Task: estimate the DFT-PBEsol result for spinel In2CdSe4.
Answer: average volume per atom 26.3 A^3/atom